InGaZnO<sub>4</sub> in a low-density amorphous state at 4.75 g/cm³, O atom (bonded to 1 In, 1 Ga and 1 Zn at 1.82 to 2.13 Å), undefected host, quenched structure no. 4 by LAK on r²SCAN geometries (remark: such values missed their lab check; a learned potential made the glass) => quadrupole coupling C_Q of ¹⁷O 4.90 MHz
amorphous InGaZnO_x (In/Ga/Zn molar ratio 3/1/2), O atom (bonded to 1 In and 3 Zn; 2.90 Å from the defect) at interstitial H (charge -1; as H on metal; nearest metals In at 1.8 Å, Ga at 2.2 Å, Zn at 2.3 Å, In at 3.1 Å and In at 3.3 Å) by LAK on r²SCAN geometries (remark: such values missed their lab check; a learned potential made the glass; usually not the lowest form at this charge) => quadrupole coupling C_Q of ¹⁷O -2.59 MHz